Calculated properties

[HSE06 on r2SCAN geometries] InGaZnO4 (amorphous, low density, 5.24 g/cm³), In atom (neighbours O at 2.12, 2.25, 2.26 and 2.38 Å; nearest metal Zn at 2.96 Å; 2.42 Å from the defect) with the most spin in its sphere at an O vacancy holding one H (charge 0; as H on metal; the missing O was bonded to 2 In and 2 Zn; nearest metals In at 2.1 Å, Zn at 2.4 Å, In at 2.4 Å, Zn at 2.6 Å and Ga at 4.1 Å) (remark: a learned potential made the glass; this form is never the stable one in HSE06): spin-up minus spin-down s-electron count in the atomic PAW sphere = 0.196 electrons, atomic p spin population (PAW sphere) = 0.073 electrons, atomic d spin population ρd within the PAW radius = 0.004 electrons